{"formula": "amorphous-phase HfSiO₄", "case": "reaction Hf-O + CH3OH → Hf-OCH3 + H-O of one molecule with one Hf-O bond, min. found across such bonds", "xc": "r²SCAN+rVV10", "remark": "this method missed its lab check on reaction energies; a learned potential made the glass; the search is unsure in glasses with a metal; the attacked bond doesn't fully break", "energy of the product minus that of the free molecule plus the empty glass [eV]": -1.50}
{"formula": "PtAl2", "sg": "Fm-3m", "case": "Ar trapped at a vacancy of Al, Ar next to 4 Pt and 6 Al, including the vacancy's formation, Ar taken from Ar gas, removed Al referred to the pure element", "xc": "RPBE on rescaled r²SCAN geometries", "remark": "not checked against measurements", "solution energy E_sol excluding zero-point energy [eV]": 5.90, "E_sol incl. r2SCAN ZPE [eV]": 5.93}
{"formula": "reaction Ru(acac)2(CO)2* → Ru(acac)2(CO)* + CO* on Ru(10-11)", "case": "acac: acetylacetonate", "xc": "harmonic transition-state theory on r²SCAN+rVV10//rev-vdW-DF2", "remark": "the same calculation in rev-vdW-DF2 missed its lab check on barriers", "decadic logarithm of the forward rate coefficient in s⁻¹ at 200 °C": 11.1, "decadic logarithm of the forward rate coefficient in s⁻¹ at 300 °C": 11.5, "decadic logarithm of the forward rate coefficient in s⁻¹ at 400 °C": 11.8, "log10(k_rev/s⁻¹) at 300 °C, per site at unit coverages": 3.1, "log10 of the reaction probability per gas-surface collision at 300 °C": 0.0}
{"formula": "gaseous CoF3", "case": "name: cobalt trifluoride", "xc": "binary-encounter-Bethe (BEB) theory on Hartree-Fock orbitals with an ωB97M-V threshold", "remark": "not checked against measurements", "electron-impact total ionization cross section (TICS) at 15 eV [Å²]": 0.0233}
{"formula": "β-Ga2O3", "sg": "C2/m", "case": "Be on Ga's site next to interstitial Li, charge +1, spin 1/2, on the Ga site with 4 O at a mean 1.84 Å, about Cs symmetry, nucleus: O with 4 Ga at 1.89 to 2.11 Å, 2.63 Å from the atom with the most spin, mean of 2 alike", "xc": "HSE06", "p contribution to the site's PAW-sphere spin magnetisation [electrons]": 0.039}
{"formula": "a single Zn adatom on bare RuAl(110)", "xc": "rev-vdW-DF2", "remark": "the same calculation in r2SCAN+rVV10 missed its lab check on metal adatoms", "ΔE_ads from the free atom (negative = exothermic) [eV]": -1.585}
{"formula": "CaF2", "sg": "Fm-3m", "case": "interstitial Zn, in the lowest form on its migration path", "xc": "r2SCAN", "remark": "a rival form or path lies close; not checked against measurements", "elastic dipole P at charge +2, Fermi level at the valence band maximum, with Pij = P δij (positive for expansion of the host) [eV]": 8.9}
{"formula": "TaAs", "sg": "I41md", "case": "free-standing 1.17 nm thick (001) film, 8 atomic layers, unlike faces with the top one Ta-terminated, with 8.4 H atoms/nm² adsorbed in an ordered layer on the top face, 300 K, current along the more conductive in-plane <100> axis", "xc": "r2SCAN", "remark": "not checked against measurements", "conductance per unit width in the ballistic limit [G₀/nm]": 6.63, "Sharvin conductance per unit area [×10¹⁵ S/m²]": 0.438, "area-normalized ballistic conductance relative to bulk": 10.7, "CRTA conductivity divided by the bulk value at identical τ": 8.51}
{"formula": "reaction SiH3CH3* → SiH2CH3* + H* on Si-terminated CoSi2(111) precovered with 2.7 Me-amd per nm²", "case": "1.49 nm² cell, Me-amd: N,N'-dimethylacetamidinate", "xc": "harmonic transition-state theory on r²SCAN+rVV10//rev-vdW-DF2", "remark": "the same calculation in rev-vdW-DF2 missed its lab check on clean surfaces' barriers; the layer rearranges into a lower form than its reference; the layer has a lower arrangement that the search missed; counts from the reactant's rearranged layer; the top may be too high, as its layer is in a higher form than the reactant's", "decadic logarithm of the forward rate coefficient in s⁻¹ at 200 °C": 4.6, "decadic logarithm of the forward rate coefficient in s⁻¹ at 300 °C": 5.7, "decadic logarithm of the forward rate coefficient in s⁻¹ at 400 °C": 6.4}
{"formula": "single W adatom on Al(111) with 0.25 ML Sn substituted into the top layer", "xc": "RPBE", "remark": "the same calculation in r2SCAN+rVV10 missed its lab check on metal adatoms; the adatom is metastable, as it's lower once it enters or rearranges the surface; the adatom is partly embedded, or the surface buckles under it; the added element's arrangement is assumed", "ΔE_ads from the free atom (negative = exothermic) [eV]": -5.307}
{"formula": "amorphous-phase Y₂Si₂O₇", "case": "reaction Si-O + NH3 → Si-NH2 + H-O of one molecule with one Si-O bond, one reaction site chosen for a low transition state: 1.61 Å bond, attacked Si 4-fold coordinated by O, leaving O linked to 1 Si and 2 Y, making angles of 88° and 141° with the bond", "xc": "transition-state theory on r²SCAN+rVV10", "remark": "not checked against measurements; a learned potential made the glass; other bonds change too; may be several orders of magnitude too high; the search is unsure in glasses with a metal; the highest of 2 saddles; the attacked bond doesn't fully break; no tunnelling or back reaction", "log10 of the reaction rate per bond in s⁻¹ at 25 °C, in equilibrium with the gas at 1 bar": -5.4}
{"formula": "hexagonal La2O3", "sg": "P-3m1", "case": "Y on La's site next to Y on La's site, in its lowest form at each charge", "xc": "HSE06", "remark": "its two charges lie on unlike sites or axes; not checked against measurements", "trap level Et − Ev (0/1−) [eV]": 5.19, "shift per unit pressure of the (0/-1) defect level measured from the valence band edge, ET − EV [meV/GPa]": 18, "pressure dependence of the (0/-1) level depth below EC, d(EC − ET)/dP [meV/GPa]": -13}
{"formula": "reaction Rh(hfac)(CO)₂* → Rh(hfac)(CO)* + CO* on Rh(211) precovered with 10.1 H per nm²", "case": "1.78 nm² cell, hfac: hexafluoroacetylacetonate", "xc": "rev-vdW-DF2", "r(Rh···C) of the scissile bond in the transition structure [angstrom]": 2.54, "abs(ν_imag) at the TS, rigid slab [1/cm]": 80, "net charge on the adsorbate at the saddle point (Bader partitioning) [e]": -1.06, "ZPE difference between transition state and initial state [eV]": -0.01}
{"formula": "clean Ag(100) surface", "case": "recoil ejection of Ag from the surface, out-of-plane outward kick to the highest-lying Ag, surface bonds 8 Ag-Ag, 1.33 nm² cell, T 0 K", "xc": "r²SCAN+rVV10 on r²SCAN geometries", "remark": "the same calculation in r2SCAN missed its lab check on differences between elements' cohesive energies", "unrelaxed removal energy of neutral Ag (all atoms fixed) [eV]": 3.71}
{"formula": "wurtzite-structure AlN containing 8.33 at.% magnesium and 8.33 at.% tin relative to total cations", "case": "zero stress, single Al₄₀Mg₄Sn₄N₄₈ SQS, homogeneous polarization switching via the nonpolar h-BN-like phase", "xc": "r²SCAN+rVV10", "volume per cation at the transition state [Å3]": 20.49, "axial ratio c/a at the transition state": 1.271, "calculated E_gap (at the transition state) [eV]": 2.6}
{"formula": "a free-standing (101) film of 6 cation layers cut from tetragonal (P42/nmc) HfO2", "case": "indexed on a 3.6 × 3.6 × 5.2 Å cell, bare, doped with 2 Lu for Hf and 1 O vacancy per 45 Å² cell, dopants in the middle layers", "xc": "r²SCAN+rVV10", "remark": "not checked against measurements; includes the doped film's leaving its phase", "Lu incorporation energy from bixbyite Lu₂O₃ with monoclinic HfO₂ formed [eV per Lu]": -0.469, "absolute change in vacuum-level offset upon doping [eV]": 1.04}
{"formula": "P42/nmc tetragonal ZrO₂, Nd on 6.25% of cation sites, compensating O vacancies on 1.56% of O sites", "case": "εxx = εyy = 0% referred to the polar phase's (001) plane, this phase's own lowest-energy orientation, one SQS realization, Zr₃₀Nd₂O₆₃", "xc": "r²SCAN+rVV10", "effective number of nearest neighbors of Nd": 7.8, "average bond length of Nd [angstrom]": 2.394, "effective number of nearest neighbors of Zr": 6.3, "average bond length of Zr [angstrom]": 2.144, "effective number of nearest neighbors of O": 3.2, "average bond length of O [angstrom]": 2.154}
{"formula": "amorphous indium-zinc oxide (1:2 In:Zn)", "case": "O atom (bonded to 2 In and 2 Zn; 3.29 Å from the defect) at an O vacancy (charge 0; the missing O was bonded to 3 Zn; nearest metals Zn at 1.5 Å, Zn at 1.7 Å, Zn at 1.7 Å, Zn at 2.9 Å and Zn at 3.2 Å)", "xc": "r2SCAN", "remark": "not checked against measurements; a learned potential made the glass; with the core hole its sign may differ", "initial-state O 1s binding energy relative to the average for oxygen in the defect-free film [eV]": 0.15, "O 1s BE shift (initial state only, same atom, defective minus pristine) [eV]": -0.17}
{"formula": "T-phase (P4mm) BaTiO₃ (001) layer between two grounded Pt (001) contacts", "case": "17 cation layers with BaO termination, fcc Pt coherently strained to the film in-plane, ideal abrupt interfaces, single domain, full Sr substitution of the outermost cation plane at the top interface, polarization pointing to the top interface, plane 1 at the bottom interface", "xc": "r²SCAN+rVV10", "remark": "not checked against measurements", "average cation charge from Bader analysis in cation layer 1 [e]": 1.50, "average cation charge from Bader analysis in cation layer 2 [e]": 2.27, "average cation charge from Bader analysis in cation layer 3 [e]": 1.56, "average cation charge from Bader analysis in cation layer 4 [e]": 2.29, "average cation charge from Bader analysis in cation layer 5 [e]": 1.56, "average cation charge from Bader analysis in cation layer 6 [e]": 2.29}
{"formula": "amorphous-phase Ta₃N₅", "case": "reaction Ta-N + HCl → Ta-Cl + H-N of one molecule with one Ta-N bond, one bond selected for low product energy, r = 1.94 Å, CN(attacked Ta) = 5 N, CN(leaving N) = 3 Ta, angles to the bond at the leaving atom 100° and 102°", "xc": "r²SCAN+rVV10", "remark": "a learned potential made the glass; other bonds change too; the molecule falls apart with no barrier; the attacked bond doesn't fully break", "zero-point energy correction to the reaction energy (relative to the free gas and the empty glass) [eV]": 0.15}
{"formula": "reaction of HF with SiF₃–OSi(OH)₃ (model compound for SiO₂) that cleaves the Si–O linkage in aqueous solution", "case": "with 1 more explicit water and 1 M etchant, adduct-forming associative path", "xc": "ωB97M-V/C-PCM//B3LYP-D4", "remark": "this method missed its lab check", "ΔG(separated reactants → reactant complex) at 25 °C [kJ/mol]": 27.9, "ΔG‡(TS1) vs. separated reactants (Si–F formation + H transfer, 25 °C) [kJ/mol]": 37.9, "relative Gibbs energy of intermediate 1 (adduct, 25 °C, separated reactants = 0) [kJ/mol]": 36.0, "ΔG(separated reactants → TS2) at 25 °C (H transfer) [kJ/mol]": 39.8, "Gibbs free energy of the product complex relative to the separated reactants at 25 °C [kJ/mol]": 39.2}
{"formula": "cubic Al₃GaP₄", "sg": "P4̄3m, no. 215", "case": "copper interstitial (Cuᵢ), ordered alloy, chemical potentials referenced to the elemental phases", "xc": "HSE06", "remark": "a lower state may be missing; not checked against measurements", "formation energy ΔEf with the Fermi level at the center of the bandgap [eV]": 0.96, "stable charge state q at midgap EF [e]": 1, "defect formation energy at the valence band maximum (q = +1) [eV]": -0.19}
{"formula": "AlCl₄ on the Al-terminated (101̄1) surface of Ni₂Al₃", "xc": "rev-vdW-DF2", "remark": "some starts fell apart, so it may be short-lived", "q_Bader(ads) [e]": -1.95, "work function change upon adsorption at one adsorbate per 1.21 nm² [eV]": 1.05, "top harmonic vibrational frequency of the adsorbed species [1/cm]": 502}
{"formula": "monoclinic ZrO2", "sg": "P21/c", "case": "N on O's site, on the O site with 3 Zr neighbours at a mean 2.09 Å, net spin 1 μB at charge 0 and 0 μB at charge -1, in a metastable form at charge -1", "xc": "r2SCAN", "remark": "one charge is never the lowest (negative U); the host also self-traps holes; from an extrapolated curve; such barriers missed their lab check, and real ones can be far lower", "classical barrier for hole capture at charge state -1 (configuration-coordinate diagram) [eV]": 0.03}